Computed values

We ran r2SCAN+rVV10 on LaSn2S4 [Cmcm] and found that its ε_1 at 633 nm is 14 and its absorptive part ε_2 of the complex permittivity for 633 nm light is 3.5.
We ran r2SCAN on BaAl4 [I4/mmm] and found that its ε_1 at 633 nm is 5.1 and its absorptive part ε_2 of the complex permittivity for 633 nm light is 34.
We ran r2SCAN on Sr2PdPt2 [Immm] and found that its ε_1 at 633 nm is 1.3 and its absorptive part ε_2 of the complex permittivity for 633 nm light is 9.2.
We ran r2SCAN on Y4ScS5 [I4/mmm] and found that its ε_1 at 633 nm is -6.9 and its absorptive part ε_2 of the complex permittivity for 633 nm light is 2.0.
When LaYCuZn [F-43m] is calculated with r2SCAN, the ε_1 at 633 nm is -3.2 and the absorptive part ε_2 of the complex permittivity for 633 nm light is 12.
We ran r2SCAN on PdCuIn4 [P4/mmm] and found that its ε_1 at 633 nm is -10 and its absorptive part ε_2 of the complex permittivity for 633 nm light is 20.
We ran r2SCAN on ScPt12Sn3 [P4/mmm] and found that its ε_1 at 633 nm is 18 and its absorptive part ε_2 of the complex permittivity for 633 nm light is 39.
When Ta4Nb3Mo4 [C2/m] is calculated with r2SCAN, the ε_1 at 633 nm is -4.0 and the absorptive part ε_2 of the complex permittivity for 633 nm light is 24.
When In7Ga4 [P-6m2] is calculated with r2SCAN, the ε_1 at 633 nm is -38 and the absorptive part ε_2 of the complex permittivity for 633 nm light is 22.
When Mg6AuSn2 [Immm] is calculated with r2SCAN, the ε_1 at 633 nm is 4.6 and the absorptive part ε_2 of the complex permittivity for 633 nm light is 7.6.
When Ca3Ag3Zn8 [Immm] is calculated with r2SCAN, the ε_1 at 633 nm is -18 and the absorptive part ε_2 of the complex permittivity for 633 nm light is 14.
When Pt6Cu5P [C2/m] is calculated with r2SCAN, the ε_1 at 633 nm is -3.0 and the absorptive part ε_2 of the complex permittivity for 633 nm light is 23.
When Ba4MgAu3 [Pmm2] is calculated with r2SCAN, the ε_1 at 633 nm is -5.8 and the absorptive part ε_2 of the complex permittivity for 633 nm light is 6.9.
When ZrTi2Ni6 [P-1] is calculated with r2SCAN, the ε_1 at 633 nm is 15 and the absorptive part ε_2 of the complex permittivity for 633 nm light is 18.
When Ba2Ni2Ge2N [C2/m] is calculated with r2SCAN, the ε_1 at 633 nm is 0.16 and the absorptive part ε_2 of the complex permittivity for 633 nm light is 9.8.
We ran r2SCAN on Zn2Ga2Al3 [P-1] and found that its ε_1 at 633 nm is -39 and its absorptive part ε_2 of the complex permittivity for 633 nm light is 31.